{"compound": "tetragonal barium fluoride (BaF₂)", "space_group": "P4/nmm, #129", "system": "compare: structure", "method": "RPBE against the same structure", "DFT-RPBE total energy minus that of the lower structure reported for this attempt [meV/atom]": 83}
{"compound": "half-Heusler TiNiSi", "system": "compare: structure", "method": "RPBE against the same structure", "DFT-RPBE total energy minus that of the lower structure reported for this attempt [meV/atom]": 84}